ZrTi₂B₂ in I4/mmm by LDA+SOC -> mean density of states in a window of roughly ±0.2 eV centred on EF 0.804 states/eV per atom
Zr₂Te in P6₃/mmc, in the Zr₂Se lattice by SCAN -> mean density of states in a window of roughly ±0.2 eV centred on EF 0.379 states/eV per atom
Zr₂CSb in P6₃/mmc by PBEsol -> mean density of states in a window of roughly ±0.2 eV centred on EF 0.509 states/eV per atom
TiNi₂Sn in Fm-3m by r2SCAN+rVV10 -> mean density of states in a window of roughly ±0.2 eV centred on EF 0.608 states/eV per atom, mean magnitude of the group velocity on the Fermi surface 3.374 10⁵ m/s
Sc3Zr in Pm-3m by rev-vdW-DF2 -> mean density of states in a window of roughly ±0.2 eV centred on EF 1.502 states/eV per atom
Mn₂Ge in P6₃/mmc by OFR2 -> mean density of states in a window of roughly ±0.2 eV centred on EF 0.733 states/eV per atom, electron spin polarization in an energy window around EF -12.82 %, largest on-site spin moment 2.649 μB
Mg₅Cu in P-62m by LAK -> mean density of states in a window of roughly ±0.2 eV centred on EF 0.256 states/eV per atom
V₄NbC₄ in I4/m by r2SCAN+SOC -> mean density of states in a window of roughly ±0.2 eV centred on EF 0.664 states/eV per atom